Simulation summary

We ran r2SCAN+rVV10//rev-vdW-DF2 on an adlayer of TiCp on Si-terminated C54-TiSi2(111) (1.82 nm² surface supercell) (remark: not checked against measurements; may be too high, as it was run without spin) and found that its average formation energy per adsorbed species at 0.6 per square nanometre, referred to solid titanium and the gases CH4 and H2 is 3.67 eV, its average formation energy per adsorbed species at 1.1 per square nanometre, referred to solid titanium and the gases CH4 and H2 is 3.66 eV, its average formation energy per adsorbed species at 1.7 per square nanometre, referred to solid titanium and the gases CH4 and H2 is 3.66 eV, its average formation energy per adsorbed species at 2.2 per square nanometre, referred to solid titanium and the gases CH4 and H2 is 3.66 eV, its average formation energy per adsorbed species at 2.8 per square nanometre, referred to solid titanium and the gases CH4 and H2 is 3.88 eV and its average formation energy per adsorbed species at 3.3 per square nanometre, referred to solid titanium and the gases CH4 and H2 is 4.08 eV.